| compound | space group | system | method | 4ph share of the total scattering rate of heat-carrying phonons at room temperature (HSE06 phonon BTE) [%] | thermal-conductivity-weighted median phonon mean free path at room temperature from HSE06 BTE calculations [nm] |
|---|---|---|---|---|---|
| Gd3ScO6 | R-3, rhombohedral | temperature: 300 | hybrid DFT (HSE06) | 2.6 | 124.2 |
| GdBiTe3 | R3m, rhombohedral | - | HSE06+D3 | 6.9 | 36.8 |
| BaMnTeO6 | P312, trigonal | temperature: 300 | hybrid DFT (HSE06) | 6.2 | 25.5 |
| NaBi2FeO6 | R3, rhombohedral | temperature: 300 | hybrid DFT (HSE06) | 8.4 | 28.7 |